DFT results

DFT (PBEsol) gives α-Zn3(BO3)(PO4) a net spin moment of 0.0 μB per atom.